DFT results

formula; symmetry; case; theory; remark; result
gas-phase dissociative electron attachment e⁻ + MgH(OEt) → Mg(OEt) + H⁻; -; -; PBE0-D3(BJ)//ωB97X-D3(BJ); not checked against measurements; thermochemical reaction threshold ΔE(0 K) 2.20 eV
the gas-phase oxidative addition RhCp + CH4 → RhH(CH3)Cp; -; -; r2SCAN-D4 on a saddle from the learned potential OrbMol-v2; "not checked against measurements; DFT didn't confirm this saddle"; transition-state electronic energy relative to the separated reactants (triplet path, step 1 of 2) 243.4 kJ/mol
phosphosilicate glass with one P to eight Si (modelled as Si32P4O74); -; reaction P-O + HCl → P-Cl + H-O of one molecule with one P-O bond, at one 1.57 Å bond picked as typical, with the attacked P bonded to 4 O, and the leaving O to 1 P and 1 Si at an angle of 122° to the bond; r2SCAN on r2SCAN+rVV10 geometries; "the same calculation in r2SCAN+rVV10 missed its lab check on reaction energies; the glass is a bond-switching model; other bonds change too"; ΔE_rxn (vs. free molecule + empty glass, negative = favourable) 1.35 eV
Cl substituting for O in a stack of amorphous SiO₂ sandwiched between Ru(0001) electrodes, with 1.1 nm⁻² of excess O; -; 2-fold Si-coordinated site in a-SiO₂, 9.8 Å from the electrode's outermost plane at interface 2, 10.5×10¹³ cm⁻²; r2SCAN; "one site in one model; the defect moves or rebonds away from this site; another charge is nearly as low"; "charge state q(E_F = E_F,electrode) 0.00 e; ΔN_Bader of the electrode due to the defect (positive for electrons gained) -0.01; Q_Bader(Cl) -0.77 e; nearest-neighbour distance of the Cl atom (Cl–Si) 2 angstrom"
reaction 1.321 TaSi2(s) + TaF5(g) → 0.4643 Ta5Si3(s) + 5/4 SiF4(g); -; -; RPBE//rev-vdW-DF2; this method missed its lab check, putting depositions too far uphill; "ΔE_rxn (electronic) -0.99 eV; reaction free energy at 200 °C with each gas at 1 bar -0.98 eV; reaction free energy at 300 °C with each gas at 1 bar -0.98 eV; reaction free energy at 400 °C with each gas at 1 bar -0.98 eV"
polar Pca2₁ phase of Hf₀.₅Zr₀.₅O₂ with 6.25 cat.% Ca and compensating vacancies on 3.12% of O sites; -; stress-free, one Hf₁₅Zr₁₅Ca₂O₆₂ SQS, monodomain, 1 = long axis, 3 = polarization direction with fluorite as the nonpolar reference; r2SCAN+rVV10; not checked against measurements; "C44 84 GPa; C55 77 GPa; C66 108 GPa"
monoclinic ordered Hf₀.₅Zr₀.₅O₂; Pc; C-on-O substitution neighboring a H interstitial defect, polar orthorhombic phase, Hf and Zr in alternate (001) planes, charge +3, at a 3-fold site of O, C1 symmetry, atom: the defect's C, with 1 H, 2 O, 1 Hf and 2 Zr as neighbours; r2SCAN; the structure may be metastable in r2SCAN; "Einstein frequency along the stiffest axis (all other atoms fixed) 1021 1/cm; Einstein-oscillator wavenumber ν̃_E for one atom vibrating along its second-stiffest axis in an otherwise rigid lattice 816 1/cm; Einstein wavenumber along the softest principal axis (all other atoms fixed) 743 1/cm"
(O₂)_i in a-Ga₂O₃; -; void-adjacent site where it sits as triplet O₂ in charge state 0, neither O bonded to a metal; DD-PBE0; "a learned potential made the glass; not checked against measurements, and a related check on crystals missed; one site in one model"; correlation energy U including structural relaxation -0.58 eV
C₂H₂* + O* -> CHC* + OH* on Co (0001); -; -; harmonic transition-state theory on optB88-vdW//rev-vdW-DF2; the same calculation in rev-vdW-DF2 missed its lab check on barriers; "log10 of the forward reaction rate per site in s⁻¹ at unit coverages and 200 °C -1.5; log10 of the forward reaction rate per site in s⁻¹ at unit coverages and 300 °C 1.1; log10 of the forward reaction rate per site in s⁻¹ at unit coverages and 400 °C 3.0; log10 of the site-normalized backward rate constant in s⁻¹ at unit coverages, 300 °C 5.7"
aqueous [Co(C4H4O6)(H2O)3]; -; "octahedral, quartet, ligand bound by 1 alcohol OH and 2 carboxyl O, protonated at alcohol O and coordinated alcohol O; ligand, in any protonation state: L-tartrate"; ωB97M-V/SMD//B3LYP-D4 with no outer waters; -; "min. Wiberg BO for Co–O(carboxyl) 0.19; maximum bond order (Wiberg) between Co and a coordinated carboxyl O 0.20; Wiberg bond order from Co to the ligand's alcohol OH 0.13; minimum Co–water Wiberg bond order 0.14; largest Co–O(water) Wiberg bond index 0.16"
*HCOO → *CO₂ + *H over Ni(111); -; -; r2SCAN+rVV10//rev-vdW-DF2; not checked against measurements; surface reaction energy ΔE, each adsorbate in its own cell 0.48 eV
ferroelectric orthorhombic HfO₂; -; Cr interstitial defect, growth conditions chosen to minimise the dopant's formation energy, Cr chemical potential 0 eV referenced to the element; r2SCAN with HSE06 band edges; "a lower state may be missing; not checked against measurements"; "charge-state +3 formation energy (E_F at the VB maximum) -6.73 eV; charge-state +2 formation energy (E_F at the VB maximum) -3.06 eV; charge-state +1 formation energy (E_F at the VB maximum) 0.83 eV; charge-state 0 formation energy (E_F at the VB maximum) 5.59 eV; ΔH_f (E_F = E_VBM + E_g/2) 2.39 eV"
In-Ga-Zn oxide (amorphous, 1:1:2 metal atomic ratio); -; O atom (bonded to 3 In and 1 Zn at 2.02 to 2.17 Å), no defects, quench #2; LAK on r2SCAN geometries; "such values missed their lab check; a learned potential made the glass"; nuclear quadrupole coupling constant C_Q of ¹⁷O -0.89 MHz
amorphous SiCN:H with a hydrogen content of 39 at.% (simulation cell Si₃₆N₂₂C₂₈H₅₄); -; reaction Si-C + H2 → Si-H + H-C of one molecule with one Si-C bond, attack on one representative Si center with 1 H, 1 N and 2 C neighbors, breaking its 1.85 Å bond to C with 1 H and 3 Si neighbors at 106°, 110° and 116° to that bond; rev-vdW-DF2 on r2SCAN+rVV10 geometries; "the same calculation in r2SCAN+rVV10 missed its lab check on reaction energies; the glass is a bond-switching model"; ΔE_rxn (vs. free molecule + empty glass, negative = favourable) 1.54 eV
clean Si(100)-p(2×2) surface with asymmetric dimers; -; "N atom (in NH2; bonded to 2 H, and to Si of the surface; one of 2 alike) of reacted N2H4 (split into 2 × NH2 (on Si)), adsorbed at a surface density of 0.85 × 10¹⁴ per cm²"; r2SCAN ΔSCF on r2SCAN+rVV10 geometries; other products may be lower; N 1s XPS binding energy referred to the vacuum level of the surface before adsorption and calibrated to a single measured peak 403.26 eV
substitutional N at the Ta site 3.3 Å below the Si-terminated TaSi₂(101̄2) surface; -; N displaced from the lattice site after relaxation; rev-vdW-DF2; -; "perpendicular height of nitrogen measured from the outermost atoms of the clean surface -2.56 angstrom; deviation of the nitrogen atom from the regular lattice position 1.40 angstrom; shortest N–Si distance 1.81 angstrom; Bader net atomic charge Q(N) -2.12 e; largest shift in a host atom's position 0.81 angstrom"
ferroelectric o-phase (Pca21) Hf₀.₅Zr₀.₅O₂ (001) layer between two grounded Ti-terminated TiN (111) contacts; -; 8 cation planes thick, ordered alloy, rock-salt TiN strained to fit the film, abrupt single-domain model, polarization counted from cubic fluorite, with 1/6 O removed for each outermost cation at its top interface, polarized toward the top interface; RPBE on r2SCAN+rVV10 geometries; "not checked against measurements; a band edge is near the Fermi level in r2SCAN+rVV10, so carriers may spill into the film"; through-thickness electric field in the film (positive along P, negative against it) -2.8 MV/cm
hydroxylated α-cristobalite SiO₂(101) (single silanols, 4.9 OH/nm²); -; "band of the antisymmetric C-H stretch of CH3 bonded to N (the higher in wavenumber of 2 such; 6 modes per cell) at the reacting site after the step O-H* + SiMe2(NMe2)2 → O-SiMe(NMe2)2* + CH4, supercell cross-section 1.6 nm²"; rev-vdW-DF2; "such values missed their lab check in r2SCAN+rVV10; the product may have lower forms"; harmonic band position averaged over modes with intensities as weights 2979 1/cm
low-density amorphous structure of InGaZnO₄ at 4.75 grams per cubic centimetre; -; "Ga atom (neighbours O at 1.82, 1.84 and 1.88 Å; H at 1.73 Å; nearest metal Zn at 2.96 Å; 1.7 Å from the defect) at an O vacancy holding one H (charge +1; as H on metal; the missing O was bonded to 2 Ga and 1 Zn; nearest metals Ga at 1.7 Å, Ga at 1.9 Å, Zn at 2.3 Å, Ga at 3.6 Å and In at 3.8 Å)"; r2SCAN; "not checked against measurements; a learned potential made the glass; without the cell's charged background, about 0.2 eV higher per unit of positive charge; with the core hole its sign may differ"; "initial-state Ga 1s core-level shift (CLS) from the mean Ga binding energy in the defect-free film 0.78 eV; initial-state Ga 1s core-level shift (CLS) from the same atom's binding energy in the pristine structure 1.04 eV"
gas-phase reaction Hf(CH3)2Cp2 + SiH3OH → Hf(OSiH3)(CH3)Cp2 + CH4; -; "second reactant: a molecular model of a lone silanol, in its smallest model; surface modeled: silica"; ωB97M-V//ωB97X-D3(BJ); -; "ratio of the Eckart tunneling-corrected to the uncorrected rate constant for the highest TS at 100 °C 1.2; ratio of the Eckart tunneling-corrected to the uncorrected rate constant for the highest TS at 200 °C 1.1; ratio of the Eckart tunneling-corrected to the uncorrected rate constant for the highest TS at 300 °C 1.1; ratio of the Eckart tunneling-corrected to the uncorrected rate constant for the highest TS at 400 °C 1"
cubic BN; F4̄3m; antiphase boundary with (110) as its boundary plane, slid off the ideal structure parallel to the fault plane, biaxially compressed by 2% in that plane, fault repeat distance 30 Å; HSE06 on r2SCAN geometries; not checked against measurements; "calculated bandgap narrowing 1.118 eV; valence-band offset relative to the perfect crystal (positive when the edge is higher) 1.114 eV; E_CBM − E_CBM(perfect crystal) -0.003 eV; calculated band gap of the unfaulted crystal 5.567 eV"
gas-phase electron–GeFI₃ collision process yielding the GeFI₂⁺ fragment ion, a neutral I atom and 2 free electrons; -; -; ωB97M-V//ωB97X-D3(BJ); not checked against measurements; thermochemical reaction threshold ΔE(0 K) 10.41 eV
surface reaction Me-amd(ads) + N₂H₄(ads) → HMe-amd(ads) + NH₂NH(ads) on Ru(101̄5); -; HMe-amd: N,N'-dimethylacetamidine, Me-amd: N,N'-dimethylacetamidinate; RPBE//rev-vdW-DF2; -; transition-state energy relative to the separately adsorbed reactants 1.25 eV
*SiH₂F → *SiH₂ + *F over Mo(111); -; -; rev-vdW-DF2; not checked against measurements; surface reaction energy ΔE, each adsorbate in its own cell -0.15 eV